With r²SCAN+rVV10, we obtain for the vacancy left by removing a top Ga atom (originally bonded to 5 F) and 3 F on 5-coordinated surface site of GaF₃ (01-12) (2.01 nm² cell) (remark: not checked against measurements) a change in energy once the other metal atoms can change sites of -0.32 eV.
Calculations on the vacancy left by removing a top Al atom (originally bonded to 5 F) and 3 F on (11-20) facet of α-AlF₃ (1.39 nm² cell) with rev-vdW-DF2//r²SCAN+rVV10 (remark: not checked against measurements) yield a change in energy once the other metal atoms can change sites of -0.84 eV.
Calculations on the vacancy left by removing a top Pd atom (originally bonded to 4 Cl) and 2 Cl on α-PdCl2(110) (1.55 nm² cell) with RPBE//r²SCAN+rVV10 (remark: not checked against measurements) yield a change in energy once the other metal atoms can change sites of -1.37 eV.
With r²SCAN+rVV10, we obtain for the vacancy left by removing a top Ni atom (originally bonded to 5 F) and 2 F on (110) surface of NiF₂ (1.20 nm² cell) (remark: not checked against measurements) a change in energy once the other metal atoms can change sites of -1.06 eV.
Calculations on the vacancy left by removing a top Ga atom (originally bonded to 3 F and 2 O) and 3 F on surface-fluorinated β-Ga₂O₃(010), 11.6 F nm⁻² (1.37 nm² cell) with rev-vdW-DF2//r²SCAN+rVV10 (remark: not checked against measurements; the surface is metastable, as it has a lower form) yield a change in energy once the other metal atoms can change sites of -0.94 eV.